{"formula": "orthorhombic antimony triselenide", "sg": "Pnma, No. 62", "case": "palladium interstitial", "xc": "DD-RSH-CAM", "distance from the Pd atom to its nearest neighbour, Sb (charge +4) [Å]": 2.55, "distance from the Pd atom to its nearest neighbour, Se (charge +2) [Å]": 2.49, "distance from the Pd atom to its nearest neighbour, Se (charge 0) [Å]": 2.45, "distance from the Pd atom to its nearest neighbour, Se (charge -2) [Å]": 2.57}